* NaGaGeO₄ [I4̄, No. 82]: LDA (remark: doubtful: it relaxed to a cell whose proportions differ from the given one's by over 8%) Voigt–Reuss–Hill shear modulus 20.00 GPa, aggregate Young's modulus Y (VRH) 52.24 GPa, elastic stiffness c11 104.2 GPa, elastic stiffness c12 38.08 GPa, elastic stiffness c13 38.93 GPa, elastic stiffness c33 37.02 GPa
* ZrPdGe [P6̄2m, No. 189]: MACE-MPA-0 (machine-learned potential) Voigt–Reuss–Hill shear modulus 68.89 GPa, aggregate Young's modulus Y (VRH) 177.8 GPa, elastic stiffness c11 212.1 GPa, elastic stiffness c12 90.95 GPa, elastic stiffness c13 116.4 GPa, elastic stiffness c33 200.5 GPa
* PbH₂CdO₂Cl₂ [P3m1, No. 156]: MACE-MPA-0 (machine-learned potential) Voigt–Reuss–Hill shear modulus 6.96 GPa, aggregate Young's modulus Y (VRH) 18.94 GPa, elastic stiffness c11 55.85 GPa, elastic stiffness c12 32.28 GPa, elastic stiffness c13 17.57 GPa, elastic stiffness c33 15.97 GPa
* Cd₂Zn₂STeSe₂ [Amm2, No. 38]: PBEsol Voigt–Reuss–Hill shear modulus 20.41 GPa, aggregate Young's modulus Y (VRH) 54.58 GPa, highest zone-center phonon frequency of the computed cell 273.1 cm⁻¹, alloy formation enthalpy from the Amm2 parent compounds Cd₂Zn₂STe₃ and Cd₂Zn₂SSe₃ 13.47 meV/atom, Hill-averaged Poisson ratio 0.337, polycrystalline longitudinal sound velocity 3.901 km s⁻¹
* Sr₂Sc₂Si₂O [I4/mmm, No. 139]: PBEsol Voigt–Reuss–Hill shear modulus 47.21 GPa, aggregate Young's modulus Y (VRH) 113.3 GPa, elastic stiffness c11 148.1 GPa, elastic stiffness c12 52.35 GPa, elastic stiffness c13 25.50 GPa, elastic stiffness c33 89.41 GPa
* Ni₂VPO₇ [Cm, No. 8]: MACE-MPA-0 (machine-learned potential) Voigt–Reuss–Hill shear modulus 58.58 GPa, aggregate Young's modulus Y (VRH) 152.5 GPa, Hill-averaged Poisson ratio 0.302, polycrystalline longitudinal sound velocity 7.103 km s⁻¹, aggregate shear-wave velocity VS 3.784 km s⁻¹, θD from elastic constants 557.9 K
* AsP3Te6 [Pm]: rVV10 Voigt–Reuss–Hill shear modulus 15.52 GPa, aggregate Young's modulus Y (VRH) 39.71 GPa, Hill-averaged Poisson ratio 0.280
* TiNbC [Cm, No. 8]: SevenNet-0 (machine-learned potential) (remark: doubtful: the cell is unstable against strain in DFT) Voigt–Reuss–Hill shear modulus 64.71 GPa, aggregate Young's modulus Y (VRH) 172.2 GPa, Hill-averaged Poisson ratio 0.331, polycrystalline longitudinal sound velocity 6.468 km s⁻¹, aggregate shear-wave velocity VS 3.252 km s⁻¹, θD from elastic constants 452.4 K
* AgAlSiO4 [I-4]: MACE-MPA-0 (machine-learned potential) Voigt–Reuss–Hill shear modulus 31.07 GPa, aggregate Young's modulus Y (VRH) 80.87 GPa, elastic stiffness c11 112.0 GPa, elastic stiffness c12 34.59 GPa, elastic stiffness c13 55.24 GPa, elastic stiffness c33 97.55 GPa
* RuAl₇ [Cmmm, No. 65]: PET-OMAD-S (machine-learned potential) Voigt–Reuss–Hill shear modulus 42.29 GPa, aggregate Young's modulus Y (VRH) 112.3 GPa, Hill-averaged Poisson ratio 0.328, polycrystalline longitudinal sound velocity 6.395 km s⁻¹, aggregate shear-wave velocity VS 3.235 km s⁻¹, θD from elastic constants 438.9 K
* Nb₂Ta₄Mo₃ [P3̄m1, No. 164]: PET-OMAD-S (machine-learned potential) Voigt–Reuss–Hill shear modulus 45.31 GPa, aggregate Young's modulus Y (VRH) 126.1 GPa, elastic stiffness c11 248.8 GPa, elastic stiffness c12 163.4 GPa, elastic stiffness c13 167.5 GPa, elastic stiffness c33 254.1 GPa
* Ti₃Mn [Immm, No. 71]: PET-OMat-S (machine-learned potential) Voigt–Reuss–Hill shear modulus 59.38 GPa, aggregate Young's modulus Y (VRH) 154.3 GPa, Hill-averaged Poisson ratio 0.300, polycrystalline longitudinal sound velocity 6.193 km s⁻¹, aggregate shear-wave velocity VS 3.313 km s⁻¹, θD from elastic constants 444.4 K
* VCo₂ [Immm, No. 71]: PET-OMat-S (machine-learned potential) Voigt–Reuss–Hill shear modulus 68.07 GPa, aggregate Young's modulus Y (VRH) 182.7 GPa, Hill-averaged Poisson ratio 0.342, polycrystalline longitudinal sound velocity 5.864 km s⁻¹, aggregate shear-wave velocity VS 2.876 km s⁻¹, θD from elastic constants 427.8 K
* ordered CdSe₀.₅Te₀.₅ [I4̄2d, No. 122]: PBEsol Voigt–Reuss–Hill shear modulus 14.67 GPa, aggregate Young's modulus Y (VRH) 39.82 GPa, elastic stiffness c11 58.05 GPa, elastic stiffness c12 40.70 GPa, elastic stiffness c13 40.89 GPa
* BaSrC2O6 [Pm]: MACE-MPA-0 (machine-learned potential) Voigt–Reuss–Hill shear modulus 19.36 GPa, aggregate Young's modulus Y (VRH) 51.57 GPa, highest zone-center phonon frequency of the computed cell 1414 cm⁻¹, alloy formation enthalpy from the P21/m parent compounds BaCO₃ and SrCO₃ 9.519 meV/atom, Hill-averaged Poisson ratio 0.332, polycrystalline longitudinal sound velocity 4.525 km s⁻¹
* ScHfMo₄ [F4̄3m, No. 216]: PET-MAD-S 1.6 (machine-learned potential) Voigt–Reuss–Hill shear modulus 63.83 GPa, aggregate Young's modulus Y (VRH) 167.3 GPa, elastic stiffness c11 216.0 GPa, elastic stiffness c12 112.5 GPa, elastic stiffness c44 73.46 GPa, Hill-averaged Poisson ratio 0.310
* Mg4CdZnO6 [Pm]: SevenNet-l3i5 (machine-learned potential) Voigt–Reuss–Hill shear modulus 28.09 GPa, aggregate Young's modulus Y (VRH) 76.13 GPa, highest zone-center phonon frequency of the computed cell 658.8 cm⁻¹, alloy formation enthalpy from the P4̄m2 parent compounds Mg₅ZnO₆ and Cd₅ZnO₆ 14.76 meV/atom, Hill-averaged Poisson ratio 0.355, polycrystalline longitudinal sound velocity 6.218 km s⁻¹
* W₃TiSi₈ [P4/mmm, No. 123]: PET-OMAD-S (machine-learned potential) Voigt–Reuss–Hill shear modulus 143.3 GPa, aggregate Young's modulus Y (VRH) 343.5 GPa, elastic stiffness c11 321.6 GPa, elastic stiffness c12 135.0 GPa, elastic stiffness c13 98.15 GPa, elastic stiffness c33 408.7 GPa
* Ba₃Mg₂Cu₂Bi₄ [P3̄m1, No. 164]: PET-MAD-S 1.6 (machine-learned potential) Voigt–Reuss–Hill shear modulus 24.50 GPa, aggregate Young's modulus Y (VRH) 60.86 GPa, elastic stiffness c11 74.64 GPa, elastic stiffness c12 23.80 GPa, elastic stiffness c13 23.56 GPa, elastic stiffness c33 63.41 GPa
* ordered BaSe₀.₅Te₀.₅ [R3̄m, No. 166]: PBEsol Voigt–Reuss–Hill shear modulus 20.12 GPa, aggregate Young's modulus Y (VRH) 50.84 GPa, elastic stiffness c11 60.89 GPa, elastic stiffness c12 19.49 GPa, elastic stiffness c13 27.16 GPa
* Cu₂MgSiTe₄ [I4̄2m, No. 121]: PET-OMat-S (machine-learned potential) Voigt–Reuss–Hill shear modulus 19.56 GPa, aggregate Young's modulus Y (VRH) 51.66 GPa, elastic stiffness c11 65.62 GPa, elastic stiffness c12 40.40 GPa, elastic stiffness c13 40.18 GPa, elastic stiffness c33 60.09 GPa
* Bi₂PS [R3̄m, No. 166]: PET-MAD-S 1.6 (machine-learned potential) (remark: doubtful: it relaxed to a cell whose proportions differ from the given one's by over 8%) Voigt–Reuss–Hill shear modulus 18.00 GPa, aggregate Young's modulus Y (VRH) 49.38 GPa, elastic stiffness c11 89.33 GPa, elastic stiffness c12 47.18 GPa, elastic stiffness c13 57.51 GPa, elastic stiffness c33 73.58 GPa
* In2Ga2N3As [Pm]: PET-OMAD-S (machine-learned potential) Voigt–Reuss–Hill shear modulus 48.12 GPa, aggregate Young's modulus Y (VRH) 126.3 GPa, highest zone-center phonon frequency of the computed cell 560.8 cm⁻¹, Hill-averaged Poisson ratio 0.312, HV (empirical estimate) 7.266 GPa, polycrystalline longitudinal sound velocity 5.243 km s⁻¹
* LiZrRhSi [F4̄3m, No. 216]: LDA Voigt–Reuss–Hill shear modulus 79.00 GPa, aggregate Young's modulus Y (VRH) 204.4 GPa, elastic stiffness c11 234.0 GPa, elastic stiffness c12 130.8 GPa, elastic stiffness c44 105.1 GPa